DFT results

Calculations on Nb replacing Hf next to C replacing O in monoclinic HfO$_{2}$ (charge 0, spin 1/2, on the O site with 4 Hf at a mean 2.20 Å, about C1 symmetry, nucleus: Nb with 6 O at 1.95 to 2.30 Å and 1 C at 2.00 Å, part of the defect, 2.0 Å from the atom with the most spin) with PBEsol on HSE06 geometries (remark: not checked against measurements; this charge is never the stable one) yield a ⁹³Nb quadrupolar coupling constant (C$_{Q}$) of 102 MHz.
With PBEsol on HSE06 geometries, we obtain for Nb on Mg's site in MgO (Fm-3m) (charge +1, spin 1, about D4h symmetry, nucleus: Nb with 6 O at 2.11 to 2.18 Å, part of the defect and with the most spin) (remark: not checked against measurements) a ⁹³Nb quadrupolar coupling constant (C$_{Q}$) of 55.6 MHz.